Calculated properties

crystal  space group  theory  Hill-averaged shear modulus GH [GPa]  Young's modulus E in the Hill approximation [GPa]  C11 [GPa]  C12 [GPa]  C13 [GPa]
ScGaO3  R3c  DFT (PBEsol)  77.77  205.0  329.0  171.7  116.2